Q: What does r2SCAN give for an O atom (bonded to 2 Ga and 1 Zn; 3.34 Å from the defect) at an O vacancy (charge +2; the missing O was bonded to 1 In, 2 Ga and 1 Zn; nearest metals In at 2.4 Å, Ga at 2.5 Å, Zn at 2.5 Å, Ga at 2.7 Å and Ga at 3.3 Å) in reduced-density amorphous InGaZnO4 (ρ = 5.53 g cm⁻³) (remark: such values missed their lab check; a learned potential made the glass)?
A: The NQCC C_Q for ¹⁷O is 5.41 MHz and the EFG asymmetry parameter η is 0.61.